Simulation summary

DFT (r2SCAN) run on amorphous InGaZnO₄, H atom (neighbours Ga at 1.63 Å (which has 3 O), In at 2.13 Å (5 O); nearest O at 2.70 and 2.80 Å) at an O vacancy holding one H (charge +1; as H on metal; the missing O was bonded to 2 In, 1 Ga and 1 Zn; nearest metals Ga at 1.7 Å, In at 2.4 Å, Zn at 2.6 Å, In at 2.8 Å and Zn at 3.2 Å) (remark: such values missed their lab check, which had only other elements; a learned potential made the glass) finished: NQCC C_Q for ²H = 0.071 MHz, ηQ = 0.11